optB88-vdW//rev-vdW-DF2 run on reaction Ru(chd)* → Ru(cyclo[CH2CHCHCHCHCH])* + H* on Ru(10-11), chd: 1,3-cyclohexadiene (remark: this method puts whole depositions too far uphill) finished: reaction energy at infinite separation of the adsorbed species = -0.51 eV
rev-vdW-DF2 run on *N2H4 → *NH2NH + *H over Mo(111) (remark: not checked against measurements) finished: reaction energy at infinite separation of the adsorbed species = -1.15 eV